1. bare (111)-oriented aluminum surface, ordered monolayer of the thiol C18H38S (R-SH → RS* + ½ H2, R = octadecyl): optB88-vdW on rev-vdW-DF2 geometries (remark: not checked against measurements; a thicker slab binds a little more weakly; a small difference, which magnifies errors) ΔE_rxn per additional molecule for a coverage change from 3.63 to 4.15 nm⁻² (exothermic if negative) -2.7 eV, ΔE_rxn per additional molecule for a coverage change from 4.15 to 4.84 nm⁻² (exothermic if negative) -3.2 eV
2. bare (0001)-oriented rhenium surface, ordered monolayer of the amine C8H19N (R-NH2 → RNH2*, R = octyl): r2SCAN+rVV10 on rev-vdW-DF2 geometries (remark: not checked against measurements; a small difference, which magnifies errors) ΔE_rxn per additional molecule for a coverage change from 3.81 to 4.36 nm⁻² (exothermic if negative) -0.7 eV, ΔE_rxn per additional molecule for a coverage change from 4.36 to 5.08 nm⁻² (exothermic if negative) -1.2 eV
3. hydroxylated rutile SnO2(110), with 4.7 terminal OH and 4.7 bridging OH per nm², ordered monolayer of the silanetriol C18H40O3Si (O-H* + R-Si(OH)3 → O-Si(OH)2R* + H2O, R = octadecyl): rev-vdW-DF2 (remark: not checked against measurements; sensitive to the slab's thickness; the silanes aren't cross-linked; a small difference, which magnifies errors) ΔE_rxn per additional molecule for a coverage change from 3.11 to 4.66 nm⁻² (exothermic if negative) -1.3 eV
4. bare (111)-oriented iridium surface, ordered monolayer of the alcohol C4H10O (R-OH → RO* + ½ H2, R = butyl): rev-vdW-DF2 (remark: not checked against measurements; a thicker slab probably binds a little more strongly; a small difference, which magnifies errors) ΔE_rxn per additional molecule for a coverage change from 3.93 to 4.49 nm⁻² (exothermic if negative) -0.2 eV, ΔE_rxn per additional molecule for a coverage change from 4.49 to 5.24 nm⁻² (exothermic if negative) -0.4 eV